Calculated properties

When the (11-20) YInN2 surface in R-3m, No. 166 (d_slab = 3.4 Å) is calculated with PBE, the surface energy per unit area is 1.37 J/m^2. We ran PBE on the (0 0 1) ZnSnO3 surface in C2/m, No. 12 (d_slab = 6.0 Å) and found that its valence band maximum below the vacuum level is 7.53 eV. When a (010) slab of WGeSi (approximately 8 Å in thickness, {001}-oriented in the parent tetragonal frame, carbon in place of the outermost germanium) is calculated with LDA, the workfunction is 4.84 eV. When the (11-20) ordered NiSb0.5As0.5 surface in P-6m2, No. 187 (d_slab = 11.3 Å) is calculated with PBEsol, the mean distance to the closest neighbouring atom is 2.408 Å, the vertical distance between the film's topmost and bottommost nuclei is 9.752 Å and the minimum interatomic distance is 2.314 Å. When the (001) surface of MgF2 in Pa-3 (7.4 Å film) is calculated with PBE (remark: doubtful: it includes the strain energy of another functional's geometry), the surface energy per unit area is 0.74 J/m^2. As measured, Ge (Fd-3m) has a longitudinal speed of sound of 5.41 km/s, a transverse speed of sound of 3.1 km/s (293 K) and a Debye temperature of 370 K (diamond, 0 K). We ran r2SCAN+rVV10 on diamond-cubic Ge and found that its longitudinal wave velocity of the polycrystalline aggregate is 5.305 km s⁻¹, its transverse wave speed c_T in a polycrystalline solid is 3.227 km s⁻¹ and its Θ_D (elastic) is 374.6 K. Measurements on CsNiCl3 (P63/mmc) find an ordered moment of 1.04 μB (for Ni, neutron scattering). We ran r2SCAN on CsNiCl3 in P6_3/mmc, No. 194 and found that its largest on-site spin moment is 1.582 Bohr magnetons. We ran SCAN on Si4Sn3Ge in Pm (remark: doubtful: it includes the strain energy of another functional's geometry) and found that its formation energy from the elements is 0.17 eV/atom. When As substituting for Si (site 3 of 6) in TaMoPt4Si6 in Pm (1 in 12) is calculated with PBE, the substitution energy E_sub is 0.90 eV. We ran r2SCAN on a neutral hafnium antisite on the zirconium site (Hf_Zr) in ordered Hf0.5Zr0.5O2 in I-4m2, No. 119 (cell size N_atoms = 30) and found that its mean radial displacement of the defect's first coordination shell (positive outward) is -0.013 Å and its displacement d_max of the most displaced host atom is 0.020 Å. We ran PET-MAD-S 1.6 (machine-learned potential) on the (0 1 0) Ta3CN2 surface in Amm2, No. 38 (d_slab = 13.8 Å) and found that its surface energy per unit area is 3.10 J/m^2. When SrAl4 in I4/mmm is calculated with PBEsol+D3(BJ), the mean density of states in a window of roughly ±0.4 eV centred on E_F is 0.303 states/eV per atom.